First-principles data

[MS-PBEl] trigonal GaAl₅ [P3̄m1], Pb substituting for Ga (PbGa), 1/4 substitution: average DOS within approximately ±0.4 eV of the Fermi level = 0.423 states/eV per atom
[HSE06] TaS₂, nanosheet: average DOS within approximately ±0.4 eV of the Fermi level = 0.370 states/eV per atom
[HSE06] rhombohedral InGa₄P₂Sb₃ [R3m]: average DOS within approximately ±0.4 eV of the Fermi level = 0.028 states/eV per atom
[MVS] GaAl3N2As2 [P3m1], Ge substituting for As (next to 4 Al), 1 in 8: average DOS within approximately ±0.4 eV of the Fermi level = 0.105 states/eV per atom
[HSE06+D3(BJ)] trigonal Hf₂Zr₂NbS₁₀ [P3m1], neutral Hf-site vacancy (VHf) (site 1 of 2), cell size N_atoms = 45 (remark: doubtful: the cells may differ in a second way, such as a distortion that only some of them made, so their differences needn't come from the stated change): average DOS within approximately ±0.4 eV of the Fermi level = 0.099 states/eV per atom
[r²SCAN+rVV10] tetragonal U₂Co₂In [P4/mbm], Zr substituting for U (ZrU), 1/12 substitution: average DOS within approximately ±0.4 eV of the Fermi level = 1.541 states/eV per atom
[r2SCAN] ReO3-type TiF₃, Mn substituting for Ti (MnTi), 1/8 substitution (remark: doubtful: the run may have ended in a false, metastable or unconverged electronic or spin state): average DOS within approximately ±0.4 eV of the Fermi level = 0.346 states/eV per atom, spin polarization near EF = 99.95 %
[r2SCAN] fluorite-type PtIn₂, W substituting for In (WIn), 1/16 substitution: average DOS within approximately ±0.4 eV of the Fermi level = 0.465 states/eV per atom